Calculated properties

tetragonal La₄IrIn₃ (space group P4/mmm); r²SCAN; absorptive part of the interband relative permittivity at 0.5 eV 64; absorptive part of the interband relative permittivity at 0.75 eV 47; absorptive part of the interband relative permittivity at 1 eV 33; absorptive part of the interband relative permittivity at 1.25 eV 24; absorptive part of the interband relative permittivity at 1.5 eV 22; absorptive part of the interband relative permittivity at 2 eV 21
tetragonal ScZr₂Ru (space group P4mm); r²SCAN; absorptive part of the interband relative permittivity at 3 eV 17; absorptive part of the interband relative permittivity at 5 eV 10
orthorhombic NbZnAl (space group Imma); r²SCAN; absorptive part of the interband relative permittivity at 0.5 eV 61; absorptive part of the interband relative permittivity at 0.75 eV 39; absorptive part of the interband relative permittivity at 1 eV 28; absorptive part of the interband relative permittivity at 1.25 eV 30; absorptive part of the interband relative permittivity at 1.5 eV 28; absorptive part of the interband relative permittivity at 2 eV 22
rhombohedral YNi₃Al₉ (space group R32); r²SCAN; absorptive part of the interband relative permittivity at 0.5 eV 25; absorptive part of the interband relative permittivity at 0.75 eV 13; absorptive part of the interband relative permittivity at 1 eV 17; absorptive part of the interband relative permittivity at 1.25 eV 20; absorptive part of the interband relative permittivity at 1.5 eV 23; absorptive part of the interband relative permittivity at 2 eV 21
rhombohedral Y₂InSe (space group R3̄m); r2SCAN+rVV10; absorptive part of the interband relative permittivity at 3 eV 7.5; absorptive part of the interband relative permittivity at 5 eV 7.5
hexagonal LaAg₅ (space group P6/mmm); r²SCAN; absorptive part of the interband relative permittivity at 3 eV 5.4; absorptive part of the interband relative permittivity at 5 eV 6.0
Zr2Pd4In3 (space group P-3m1); r²SCAN; absorptive part of the interband relative permittivity at 0.5 eV 53; absorptive part of the interband relative permittivity at 0.75 eV 38; absorptive part of the interband relative permittivity at 1 eV 28; absorptive part of the interband relative permittivity at 1.25 eV 25; absorptive part of the interband relative permittivity at 1.5 eV 23; absorptive part of the interband relative permittivity at 2 eV 15
orthorhombic Sr₆PtAu₅ (space group Cmmm); r²SCAN; absorptive part of the interband relative permittivity at 0.5 eV 6.5; absorptive part of the interband relative permittivity at 0.75 eV 4.3; absorptive part of the interband relative permittivity at 1 eV 3.6; absorptive part of the interband relative permittivity at 1.25 eV 3.5; absorptive part of the interband relative permittivity at 1.5 eV 3.7; absorptive part of the interband relative permittivity at 2 eV 5.1
tetragonal LaNi₂Zn₄ (space group P4₂/mnm); r²SCAN; absorptive part of the interband relative permittivity at 3 eV 15; absorptive part of the interband relative permittivity at 5 eV 7.3
tetragonal Sc₅Rh₄Zn (space group P4/mmm); r²SCAN; absorptive part of the interband relative permittivity at 3 eV 7.3; absorptive part of the interband relative permittivity at 5 eV 12
tetragonal Mg₄RhPt₃ (space group I4/mmm); r²SCAN; absorptive part of the interband relative permittivity at 3 eV 8.7; absorptive part of the interband relative permittivity at 5 eV 5.3
rhombohedral ScPd₄Ga₃ (space group R3̄m); r²SCAN; absorptive part of the interband relative permittivity at 3 eV 11; absorptive part of the interband relative permittivity at 5 eV 7.2
orthorhombic BaAg₃In₃ (space group Pmmn); r²SCAN; absorptive part of the interband relative permittivity at 3 eV 10; absorptive part of the interband relative permittivity at 5 eV 3.7
CaMgAg4In2 (space group R-3m); r²SCAN; absorptive part of the interband relative permittivity at 3 eV 10; absorptive part of the interband relative permittivity at 5 eV 3.2
orthorhombic ScZr₂Cu (space group Immm); r²SCAN; absorptive part of the interband relative permittivity at 0.5 eV 45; absorptive part of the interband relative permittivity at 0.75 eV 43; absorptive part of the interband relative permittivity at 1 eV 39; absorptive part of the interband relative permittivity at 1.25 eV 35; absorptive part of the interband relative permittivity at 1.5 eV 29; absorptive part of the interband relative permittivity at 2 eV 19
Ti4C2ON (space group P2/m); r²SCAN; absorptive part of the interband relative permittivity at 3 eV 8.2; absorptive part of the interband relative permittivity at 5 eV 9.2
L12 PdCu3 (space group Pm-3m); r²SCAN; absorptive part of the interband relative permittivity at 3 eV 9.9; absorptive part of the interband relative permittivity at 5 eV 5.5
orthorhombic PrNiGe (space group Pnma); r²SCAN; absorptive part of the interband relative permittivity at 0.5 eV 36; absorptive part of the interband relative permittivity at 0.75 eV 23; absorptive part of the interband relative permittivity at 1 eV 20; absorptive part of the interband relative permittivity at 1.25 eV 22; absorptive part of the interband relative permittivity at 1.5 eV 17; absorptive part of the interband relative permittivity at 2 eV 15
orthorhombic CaNi₂Zn₅ (space group Immm); r²SCAN; absorptive part of the interband relative permittivity at 3 eV 11; absorptive part of the interband relative permittivity at 5 eV 3.5
V4InAl (space group P4/mmm); r²SCAN; absorptive part of the interband relative permittivity at 3 eV 22; absorptive part of the interband relative permittivity at 5 eV 8.4
orthorhombic Ag₂Au₃Zn₃ (space group Immm); r²SCAN; absorptive part of the interband relative permittivity at 3 eV 5.5; absorptive part of the interband relative permittivity at 5 eV 4.1
tetragonal PtPb₃Bi (space group P4₂/mnm); r2SCAN+rVV10; absorptive part of the interband relative permittivity at 0.5 eV 96; absorptive part of the interband relative permittivity at 0.75 eV 89; absorptive part of the interband relative permittivity at 1 eV 67; absorptive part of the interband relative permittivity at 1.25 eV 48; absorptive part of the interband relative permittivity at 1.5 eV 39; absorptive part of the interband relative permittivity at 2 eV 26
orthorhombic CaLa₂Pt (space group Cmcm); r²SCAN; absorptive part of the interband relative permittivity at 0.5 eV 83; absorptive part of the interband relative permittivity at 0.75 eV 48; absorptive part of the interband relative permittivity at 1 eV 40; absorptive part of the interband relative permittivity at 1.25 eV 33; absorptive part of the interband relative permittivity at 1.5 eV 25; absorptive part of the interband relative permittivity at 2 eV 15
L12 NbRh₃; r²SCAN; absorptive part of the interband relative permittivity at 0.5 eV 11; absorptive part of the interband relative permittivity at 0.75 eV 31; absorptive part of the interband relative permittivity at 1 eV 51; absorptive part of the interband relative permittivity at 1.25 eV 31; absorptive part of the interband relative permittivity at 1.5 eV 40; absorptive part of the interband relative permittivity at 2 eV 41
cubic TiCoIrGa (space group F4̄3m); r²SCAN; absorptive part of the interband relative permittivity at 0.5 eV 33; absorptive part of the interband relative permittivity at 0.75 eV 25; absorptive part of the interband relative permittivity at 1 eV 12; absorptive part of the interband relative permittivity at 1.25 eV 10; absorptive part of the interband relative permittivity at 1.5 eV 15; absorptive part of the interband relative permittivity at 2 eV 14
trigonal WCrAl (space group P3m1); r²SCAN; absorptive part of the interband relative permittivity at 3 eV 21; absorptive part of the interband relative permittivity at 5 eV 12
La3In4Si (space group I4/mcm); r²SCAN; absorptive part of the interband relative permittivity at 3 eV 10; absorptive part of the interband relative permittivity at 5 eV 9.5
trigonal Y₂Cu₆Al (space group P3̄m1); r²SCAN; absorptive part of the interband relative permittivity at 0.5 eV 104; absorptive part of the interband relative permittivity at 0.75 eV 66; absorptive part of the interband relative permittivity at 1 eV 48; absorptive part of the interband relative permittivity at 1.25 eV 43; absorptive part of the interband relative permittivity at 1.5 eV 28; absorptive part of the interband relative permittivity at 2 eV 12
V2WRu5 (space group Pbam); r²SCAN; absorptive part of the interband relative permittivity at 3 eV 37; absorptive part of the interband relative permittivity at 5 eV 12
cubic Ru₂NbIn (space group Fm3̄m); r²SCAN; absorptive part of the interband relative permittivity at 3 eV 40; absorptive part of the interband relative permittivity at 5 eV 11
tetragonal Sr₂PdPt₄Si₃ (space group P4̄m2); r²SCAN; absorptive part of the interband relative permittivity at 0.5 eV 81; absorptive part of the interband relative permittivity at 0.75 eV 37; absorptive part of the interband relative permittivity at 1 eV 26; absorptive part of the interband relative permittivity at 1.25 eV 23; absorptive part of the interband relative permittivity at 1.5 eV 19; absorptive part of the interband relative permittivity at 2 eV 13
β-MoGe₂; r²SCAN; absorptive part of the interband relative permittivity at 0.5 eV 3.3; absorptive part of the interband relative permittivity at 0.75 eV 4.0; absorptive part of the interband relative permittivity at 1 eV 5.4; absorptive part of the interband relative permittivity at 1.25 eV 7.6; absorptive part of the interband relative permittivity at 1.5 eV 7.0; absorptive part of the interband relative permittivity at 2 eV 32